1. La2CuSbS5 in Ima2, (100) surface, ending in half a plane of S over LaCu, from the bulk band edges: hybrid DFT (HSE06) IP 6.64 eV
2. Cu2HgSiTe3S in Cm, lanthanum incorporated on the mercury sublattice, growth conditions giving the lowest defect formation energy: r2SCAN+rVV10 with HSE06 band edges formation energy (EF = Eg/2) 1.81 eV
3. NaEuAsS4 in Ama2, (110) surface, ending in S over S and S, from the bulk band edges: DFT (r2SCAN) IP 4.56 eV
4. Ba4MgSi2N6 in Fddd, (011) surface, ending in Ba over Ba and N, from the bulk band edges: hybrid DFT (HSE06) conduction band minimum below the vacuum level -0.35 eV